First-principles data

HfPtGa5 [P4/mmm] by r2SCAN -> theoretical band gap with SOC 0.00 eV
BaLaMg10 [Pmmm] by r2SCAN -> nearest-neighbour Mg–Mg distance 3.01 Å, NN La–Mg separation 3.48 Å, NN Ba–Mg separation 3.62 Å
Ru2GaB [Cmcm] by r2SCAN -> Ru 4d orbital occupancy per atom 7.3, normalized first moment of the occupied Ru 4d projected density of states about E_F -3.08 eV, Ga 4s orbital occupancy per atom 0.9, normalized first moment of the occupied Ga 4s projected density of states about E_F -7.98 eV, Ga 4p orbital occupancy per atom 2.0, normalized first moment of the occupied Ga 4p projected density of states about E_F -4.67 eV
MnPdRh2S8 [P2/m] by r2SCAN -> net magnetic moment μ 0.27 μB per atom
Tl3Pb4 [I4/mmm] by r2SCAN -> interband part of Im ε(ω) at a photon energy of 3 eV 13, interband part of Im ε(ω) at a photon energy of 5 eV 2.0
Y3IrZn3 [C2/m] by r2SCAN -> Y 4d orbital occupancy per atom 2.3, normalized first moment of the occupied Y 4d projected density of states about E_F -1.90 eV, Ir 5d orbital occupancy per atom 8.3, normalized first moment of the occupied Ir 5d projected density of states about E_F -2.58 eV, Zn 3d orbital occupancy per atom 9.9, normalized first moment of the occupied Zn 3d projected density of states about E_F -7.27 eV
CaYRh2 [P4/mmm] by r2SCAN -> R at λ = 450 nm 38 %, R at λ = 550 nm 49 %, R at λ = 633 nm 57 %, R at λ = 650 nm 59 %
La2CdRhO6 [P2_1/c] by r2SCAN -> mean Bader atomic volume of lanthanum 18.0 Å³, mean Bader atomic volume of cadmium 13.3 Å³, mean Bader atomic volume of rhodium 10.8 Å³, mean Bader atomic volume of oxygen 12.5 Å³